Simulation summary

When the reaction PH3(g) + Cl* → PH2* + HCl(g) (exchange with a surface group; the two bonds swap partners) at a surface Sn atom next to Ge on Cl-covered Ge(001)-2×1 (2.56 nm² cell) is calculated with r²SCAN+rVV10, the transition-state interatomic distance of the P–Sn bond made in the reaction is 2.53 Å, the transition-state interatomic distance of the H–Cl bond made in the reaction is 1.65 Å, the d(P–H) at the TS (bond cleaved) is 1.60 Å, the d(Sn–Cl) at the TS (bond cleaved) is 3.77 Å and the lower bound on the imaginary frequency of the transition state is 496 cm^-1.